## monoclinic ZrO₂ (P2₁/c), Ga–La complex (Ga_Zr–La_Zr), charge -1, spin 1/2, about C1 symmetry, nucleus: Zr with 7 O at 2.02 to 2.34 Å, 2.14 Å from the atom with the most spin
HSE06 hybrid DFT results
remark: this charge is never the stable one; the isotropic part is numerically unsure by about 3 MHz; the isotropic part lacks core polarization
isotropic ⁹¹Zr hyperfine coupling a: 3.37 MHz